DFT results

| formula | case | functional | remark | result |
|---|---|---|---|---|
| Pca2_1 HfO2 (100) slab in vacuum (8 cation layers) | polar axis c, bare | r2SCAN+rVV10 | not checked against measurements | ⟨d_bond⟩ in cation layer 1 from the surface (both faces averaged) 2.047 Å; ⟨d_bond⟩ in cation layer 2 from the surface (both faces averaged) 2.110 Å; ⟨d_bond⟩ in cation layer 3 from the surface (both faces averaged) 2.124 Å; ⟨d_bond⟩ in cation layer 4 from the surface (both faces averaged) 2.128 Å |
| slab model of the antipolar orthorhombic Pbca ZrO2 (100) surface (free-standing, 6 cation layers) | indexed on a 10.1 × 5.3 × 5.1 Å cell, with 1 × (O replaced by 2 F) on each face per 27 Å² cell | r2SCAN+rVV10 | not checked against measurements | ⟨d_bond⟩ in cation layer 1 from the surface (both faces averaged) 2.086 Å; ⟨d_bond⟩ in cation layer 2 from the surface (both faces averaged) 2.148 Å; ⟨d_bond⟩ in cation layer 3 from the surface (both faces averaged) 2.152 Å |
| slab model of the antipolar orthorhombic Pbca Hf0.5Zr0.5O2 (210) surface (free-standing, 5 cation layers) | indexed on a 10.0 × 5.2 × 5.1 Å cell, Hf and Zr in alternate planes, bare | r2SCAN+rVV10 | not checked against measurements | mean cation–anion bond length in cation layer 1 (numbered from the higher-vacuum-level side) 2.040 Å; mean cation–anion bond length in cation layer 2 (numbered from the higher-vacuum-level side) 2.143 Å; mean cation–anion bond length in cation layer 3 (numbered from the higher-vacuum-level side) 2.138 Å; mean cation–anion bond length in cation layer 4 (numbered from the higher-vacuum-level side) 2.137 Å; mean cation–anion bond length in cation layer 5 (numbered from the higher-vacuum-level side) 2.069 Å |